First-principles data

formula & space group & functional & result \\
\hline
CaMnO3 & Pnma & SCAN & density 4.67 g/cm³ \\
ZnBe$_2$Si$_3$N$_6$ & Pm, #6 & r²SCAN & calculated least direct gap 4.07 eV \\
Li$_2$GeS$_3$ & Cmc2$_1$, #36 & G0W0 from r2SCAN, before the exciton & calculated band gap by G0W0, before the exciton 4.31 eV \\
1T-HfSe$_2$ & - & r2SCAN+rVV10 & net moment 0.00 μB per atom \\